## CH3CH2C* → CH3CHC* + H* on the Ni/Si-terminated NiSi(010) surface (lattice parameters b < a < c)
rev-vdW-DF2 results
remark: this method missed its lab check
activation barrier relative to the adsorbed reactant: 0.57 eV

## B-Nb2O5 (C2/c), In on Nb's site, with the pure elements as reservoirs
rev-vdW-DF2 with HSE06 band edges results
remark: not checked against measurements
E_form (EF at midgap): 6.14 eV
preferred defect charge q with the electron chemical potential at mid-gap: -2 e

## CNH(ads) → CN(ads) + H(ads) on Al-terminated γ-TiAl(110)
rev-vdW-DF2 results
N-H bond length in the transition state (breaking bond): 1.43 angstrom
magnitude of the imaginary frequency at the transition state in the rigid-slab approximation: 1244 1/cm
q_Bader(ads) at the TS: -2.33 e
ZPE difference between transition state and initial state: -0.18 eV

## thermal ALD of Rh on Rh(111) using sequential pulses of Rh(Me-amd)(CO)2, O3 and H2, doses: 10 Pa for 2 s then 100 Pa for 10 s then 100 Pa for 10 s, with 5 s purges, Me-amd: N,N'-dimethylacetamidinate
a mean-field microkinetic model on optB88-vdW//rev-vdW-DF2 (worse than guessing on published processes) results
remark: this model missed its lab check; depends on steps whose barriers are unknown; the model has no sink for the precursor's carbon, so any that stays limits growth; self-limited growth
net growth per cycle (GPC) of Rh at 200 °C: 3.4 atoms/nm²

## Pd5CdP (P4/mmm), cell and coordinates from the r²SCAN meta-GGA
r²SCAN + Boltzmann transport with a constant mean free path results
remark: not checked against measurements
transverse Lorentz-force magnetoresistance Δρ/ρ (mean over three axes, B × MFP = 100 T nm): 1.4 %
transverse Lorentz-force magnetoresistance Δρ/ρ (mean over three axes, B × MFP = 1000 T nm): 40 %
orbital Δρ/ρ (B ∥ I, three-axis average, Bℓ = 100 T nm): 0.56 %
orbital Δρ/ρ (B ∥ I, three-axis average, Bℓ = 1000 T nm): 13 %

## amorphous In-Ga-Zn oxide (In:Ga:Zn = 3:1:2), O atom (bonded to 2 In and 1 Zn at 1.93 to 2.14 Å), defect-free, quenched sample 3
HSE06 on r²SCAN geometries results
remark: such values missed their lab check; a learned potential made the glass
¹⁷O quadrupolar coupling constant C_Q: 3.14 MHz

## gas-phase ion-pair formation e⁻ + GeH3(OiPr) → GeH2(OiPr)⁺ + H⁻ + e⁻
r²SCAN-D4//ωB97X-D3(BJ) results
remark: not checked against measurements
thermochemical threshold at 0 K: 9.83 eV

## amorphous Si3N4 with 4.3 NH2 and 4.3 NH per nm², reaction HexSH → C6H13S* + H* (by S-H scission, opening one of the surface's Si-N bonds; HexSH = hexanethiol), 1.16 nm² cell
rev-vdW-DF2//r²SCAN+rVV10 results
remark: r2SCAN+rVV10 missed its lab check on barriers; its edge-sharing tetrahedra may be unusually reactive; one patch of a glass that a learned potential made; the slab has a lower form
surface reaction barrier starting from the adsorbed state: 0.70 eV
ETS relative to the separated reactants: -0.10 eV

## TaC (Fm-3m), H randomly substituted for C, c = 12.0/100 per lattice site, or 24% relative to C sites only
GGA-PBEsol results
D_calc: 14.7 g cm⁻³
volumetric strain with respect to the ideal crystal with an equal number of sites (error bar of at least 0.5 percentage points): -2.1 %

## reaction of [Hf(OH)2(H2O)6]²⁺ with C5H8O2 in water to give [Hf(C5H7O2)(OH)(H2O)4]²⁺ and 3 H2O, ligand, in any protonation state: acetylacetonate
ωB97M-V/C-PCM//B3LYP-D4 with no outer waters results
remark: not checked against measurements, and ωB97M-V/SMD's mean absolute error on binding constants is 8.1 log units
logarithmic equilibrium constant log K at 25 °C: 9.7

## a-InGaZnO (In:Ga:Zn = 5:1:6), O atom (bonded to 1 In and 3 Zn; 3.16 Å from the defect) at interstitial H (charge -1; as H on metal; nearest metals Zn at 1.6 Å, In at 2.0 Å, Zn at 3.0 Å, Ga at 3.1 Å and Zn at 3.2 Å)
r2SCAN meta-GGA results
remark: such values missed their lab check; a learned potential made the glass; usually not the lowest form at this charge
¹⁷O quadrupolar coupling constant C_Q: 2.31 MHz
ηQ: 0.20

## an isolated pair of neutral Mn and Lu atoms, lowest electronic state found, head-on collision, by centre-of-mass energy
scalar-relativistic Hartree-Fock results
remark: not checked against measurements
minimum internuclear distance at a collision energy of 3000 eV: 0.4519 angstrom

## CH3O on Al/Co-terminated CoAl(110)
RPBE//rev-vdW-DF2 results
remark: the same calculation in rev-vdW-DF2 missed its lab check
E_f [CH4(g)/H2O(g)/H2(g) reference]: 0.90 eV

## Al(CH3CH(CH2)CH3)2Br adsorbate on the (111) face of Al3Sc terminated by aluminum and scandium
RPBE//rev-vdW-DF2 results
remark: the same calculation in rev-vdW-DF2 missed its lab check
binding energy to the surface (negative if bound): -0.30 eV
formation energy (reference phases: Al(s), HBr(g), CH4(g), H2(g)): 4.94 eV

## reaction Ru(tmm)(CO)3(g) + 1/3 Si3H8(g) → RuSi(s) + 2 C2H4(g) + 3 CO(g) + 1/3 H2(g), tmm: trimethylenemethane
RPBE//rev-vdW-DF2 results
remark: this method missed its lab check, putting depositions too far uphill
ΔE_elec of reaction: 0.93 eV
Gibbs reaction energy at 200 °C, all gases at 1 bar each: -1.94 eV
Gibbs reaction energy at 300 °C, all gases at 1 bar each: -2.51 eV
Gibbs reaction energy at 400 °C, all gases at 1 bar each: -3.07 eV

## clean Co(0001) surface, surface Co atom (bonded to 9 Co, and to O of the adsorbate; 0.1 Å above the adsorbate-free surface's top heavy atom; one of 3 alike) beside adsorbed atomic O, areal coverage of 1.19 per square nanometer
r²SCAN ΔSCF on r²SCAN+rVV10 geometries results
remark: about the mean of a spin-split line
Co 2p3/2 chemical shift referenced to the substrate's own Co 2p3/2 line: 0.03 eV
Co 2p3/2 initial-state shift vs. the substrate line: 0.00 eV
relaxation contribution to the Co 2p3/2 chemical shift with respect to the substrate peak: 0.03 eV

## SiHOC(CH3)(CHC(CH3)(O))(a) → SiOC(CH3)(CHC(CH3)(O))(a) + H(a) on iridium(111)
rev-vdW-DF2 results
remark: not checked against measurements
energy change of the surface reaction, each species adsorbed on its own: 0.01 eV

## hydroxylated monoclinic-phase ZrO2 (-111), bridging OH site density 4.5 per nm², reaction O-H* + Zr(NEtMe)4 → O-Zr(NEtMe)3* + HNEtMe (first ligand exchange), surface cell area 1.33 nm²
HSE06-D3(BJ)//r²SCAN+rVV10 results
remark: r2SCAN+rVV10 missed its lab check on barriers; crowded by its periodic images
barrier height referenced to the adsorbed state: 0.42 eV
ETS relative to separated reactants: -2.24 eV
reverse reaction barrier relative to the adsorbed product state: 0.99 eV

## intermediate of the gas-phase ligand exchange Ir(MeCp)(cod) + AlH3 → IrH(cod) + AlH2(MeCp), singlet, with both the old and the new bonds; cod: 1,5-cyclooctadiene
ωB97X-D3(BJ) results
Ir–C distance (bond broken in the reaction): 2.26 angstrom
iridium-carbon bond order from Mayer analysis for the bond that the reaction breaks: 1.03
Al–H distance (bond broken in the reaction): 1.85 angstrom
aluminum-hydrogen bond order from Mayer analysis for the bond that the reaction breaks: 0.36
r_Ir–H (bond formed during the reaction): 1.68 angstrom
Ir-H Mayer bond order (bond formed by the reaction): 0.58

## conversion of adsorbed MoOCl4 and adsorbed hydrogen into adsorbed MoOCl3 and adsorbed HCl on Mo(110)
r²SCAN+rVV10//rev-vdW-DF2 results
remark: this method puts whole depositions too far uphill
energy change of the surface reaction, each species adsorbed on its own: 1.57 eV

## vacancy of Se beside a vacancy of Se across the layer in free-standing monolayer 2H-MoSe2
dielectric-dependent range-separated hybrid r²SCAN results
remark: such values missed their lab check
charge-state transition level (−/0) referenced to the VBM: 1.74 eV
charge-state transition level (−/0) under the CBM: 0.70 eV
(0/-1) charge transition level relative to the vacuum level: -4.25 eV

## clean W(110) surface, C atom (in C10H10Hf; bonded to H, 2 C and Hf, and to W of the surface) of reacted HfCp2Me2 (split into C10H10Hf (on W) and 2 × CH3 (on W)), areal coverage of 0.88 per square nanometer
r²SCAN ΔSCF on r²SCAN+rVV10 geometries results
remark: its lab check passed, but had no case like this; other products may be lower
C 1s core-electron binding energy (CEBE) from EF on a scale anchored to one measured line: 284.67 eV

## bare monoclinic HfO2(-111), C atom (in C4H10N; bonded to 3 H and C; one of 3 alike) of reacted SiH2(NHtBu)2 (split into C4H12NSi (on Hf and O) and C4H10N (on Hf)), coverage 0.76 per nm²
HSE06 ΔSCF on r²SCAN+rVV10 geometries results
remark: its lab check passed, but had no case like this; other products may be lower
C 1s XPS peak position on a binding-energy scale zeroed at the adsorbate-free surface's vacuum level and calibrated with one measured line: 289.96 eV

## alpha-quartz SiO2 (P3221), defect pair of a F interstitial defect and Al substituting for Si (F_i–Al_Si), charge -1, spin 1/2, about C1 symmetry, nucleus: Si with 4 O at 1.59 to 1.62 Å, 3.14 Å from the atom with the most spin
r²SCAN on HSE06 geometries results
remark: the isotropic part lacks core polarization
A_iso(²⁹Si): 0.64 MHz
silicon-29 dipolar hyperfine coupling constant (A∥ − A_iso)/2: -0.51 MHz